DFT results

Within rev-vdW-DF2, an ordered monolayer of the alkyne C10H18 (R-C≡CH → RCC* + ½ H2, R = octyl) on unmodified platinum (111) (remark: this kind of calculation missed its lab check) is found to have a most stable coverage by energy per molecule (among 3.75, 4.28 and 5) of 3.75 molecules/nm².
An ordered monolayer of the carboxylic acid C13H23F3O2 (R-COOH → RCOO* + ½ H2, R = 12,12,12-trifluorododecyl) on unmodified tantalum (110) was studied in r²SCAN+rVV10 on rev-vdW-DF2 geometries (remark: this kind of calculation missed its lab check; at one density or more, a carboxylate has bent over, and binds through its carbon too), where its most stable coverage by energy per molecule (among 3.26, 3.72 and 4.35) equals 3.26 molecules/nm².
Within rev-vdW-DF2, an ordered monolayer of the sulfonic acid C8H18O3S (R-SO3H → RSO3* + H*, R = octyl, H* on a surface anion) on bare β-Ga2O3(010) (remark: this kind of calculation missed its lab check) is found to have a most stable coverage by energy per molecule (among 1.46, 2.91 and 4.37) of 1.46 molecules/nm².
An ordered monolayer of the alkyne C8H6 (R-C≡CH → RCC* + ½ H2, R = phenyl) on clean RuAl(110) surface was studied in optB88-vdW on rev-vdW-DF2 geometries (remark: this kind of calculation missed its lab check; r2SCAN+rVV10's magnetism here may be an artefact), where its molecular surface concentration (3.19 or 3.99, whichever has the lower energy per molecule) equals 3.99 molecules/nm².
Within r²SCAN+rVV10 on rev-vdW-DF2 geometries, an ordered monolayer of the phosphonic acid C6H6F9O3P (R-PO(OH)2 → RPO3H* + H*, R = 1H,1H,2H,2H-perfluorohexyl, H* on a surface anion) on clean GaN(10-10) surface (remark: this kind of calculation missed its lab check; at one density or more, protons moved, so the layer isn't quite the equation's product) is found to have a most stable coverage by energy per molecule (among 2.03, 2.43 and 3.04) of 2.03 molecules/nm².
Within BEEF-vdW on rev-vdW-DF2 geometries, an ordered monolayer of the amine C12H27N (R-NH2 → RNH2*, R = dodecyl) on unmodified iridium (111) (remark: this kind of calculation missed its lab check) is found to have a most stable coverage by energy per molecule (among 3.93, 4.49 and 5.24) of 3.93 molecules/nm².
An ordered monolayer of the carboxylic acid C13H10O2 (R-COOH → RCOO* + ½ H2, R = biphenyl-4-yl) on clean NiAl(110) surface was studied in optB88-vdW on rev-vdW-DF2 geometries (remark: this kind of calculation missed its lab check), where its molecular surface concentration (3.46 or 4.33, whichever has the lower energy per molecule) equals 4.33 molecules/nm².
An ordered monolayer of the thiol C12H26S (R-SH → RS* + ½ H2, R = dodecyl) on bare Ru(10-10) was studied in BEEF-vdW on rev-vdW-DF2 geometries (remark: this kind of calculation missed its lab check), where its molecular surface concentration (3.49 or 4.36, whichever has the lower energy per molecule) equals 4.36 molecules/nm².
Within rev-vdW-DF2, an ordered monolayer of the alcohol C18H38O (R-OH → RO* + ½ H2, R = octadecyl) on clean TiN(100) surface (remark: this kind of calculation missed its lab check) is found to have a most stable coverage by energy per molecule (among 3.2, 3.74 and 4.48) of 4.48 molecules/nm².
An ordered monolayer of the carboxylic acid C7H5F9O2 (R-COOH → RCOO* + H*, R = 1H,1H,2H,2H-perfluorohexyl, H* on a surface anion) on adsorbate-free anatase TiO2(101) was studied in optB88-vdW on rev-vdW-DF2 geometries (remark: this kind of calculation missed its lab check), where its most stable coverage by energy per molecule (among 2.07, 2.58 and 3.45) equals 2.58 molecules/nm².
Within BEEF-vdW on rev-vdW-DF2 geometries, an ordered monolayer of the alkene C12H7F17 (C-H* + R-CH=CH2 → C-CH2CH2R*, R = 1H,1H,2H,2H-perfluorodecyl) on diamond(111) fully terminated by H, one H per top-layer C atom (remark: this kind of calculation missed its lab check) is found to have a most stable coverage by energy per molecule (among 2.61, 3.04 and 3.65) of 3.04 molecules/nm².
Within BEEF-vdW on rev-vdW-DF2 geometries, an ordered monolayer of the alcohol C4H10O (R-OH → RO* + H*, R = butyl, H* on a surface anion) on bare tetragonal SrTiO3(001), SrO-ended (remark: this kind of calculation missed its lab check) is found to have a molecular surface concentration (3.3 or 4.95, whichever has the lower energy per molecule) of 3.30 molecules/nm².